When Pb2TeS [P4/mmm] is calculated with MACE-MPA-0 (machine-learned potential), the energy of mixing from PbTe and PbS in the Fm-3m structure is 79.63 meV/atom.
We ran PBEsol on Pb₄STe₃ [Pm-3m, cubic] (remark: doubtful: the cell and its end members may not have kept one structure) and found that its energy of mixing from PbTe and PbS in the Fm-3m structure is 58.81 meV/atom.